Calculated properties

Formula & Space group & Case & Functional & Remark & Result & measured \\
\hline
TiRhAl$_5$ & No. 123 & point defect V$_{\mathrm{Ti}}^{0}$, 28-atom cell, μ$_i$ = μ$_i$(pure element) & r²SCAN & - & E$_f$ 1.55 eV & - \\
(0 0 1) Gd2S3-type yttrium oxide surface & - & 19.2 Å thick layer & WC & doubtful: it includes the strain energy of another functional's geometry & surface energy γ 2.04 J/m2 & Y2O3 (cubic, Ia-3): mean surface energy = 1.66 J/m² (surface enthalpy) \\
ordered Mg$_{0.5}$Zn$_{0.5}$O & No. 122 & ε$_{biaxial}$ = +0.75%, strain plane (001) & PBEsol+SOC & - & calculated max. energy gap near E$_F$ 1.891 eV; calculated gap between the highest occupied and lowest unoccupied levels 1.891 eV & Mg0.5Zn0.5O (alloy): band gap = 4.5 eV (film) \\
stibioclaudetite (SbAsO3) & P21/c & Zn substituting for Sb, 1 in 8 & HSE06+D3(BJ) & - & substitution energy E$_{sub}$ 1.99 eV & - \\
ZrIr$_2$Zn & No. 225 & - & r2SCAN-L & - & DOS near E$_F$ (about ±0.2 eV) 0.122 states/eV per atom & - \\
Ti$_2$MoBi & No. 123 & point defect V$_{\mathrm{Bi}}^{0}$, 32-atom cell, μ$_i$ = μ$_i$(pure element) & PBEsol & - & E$_f$ 1.19 eV & - \\
CdSn4Te5 & I4 & (110) surface, 7.0 Å film & TASK & - & valence band maximum below the vacuum level 4.33 eV & - \\
(11$\bar{2}$0) MgCdZn$_2$Te$_4$ surface & No. 160 & 11.0 Å thick layer & HSE06 & - & calculated direct gap E$_g$,dir 2.510 eV & - \\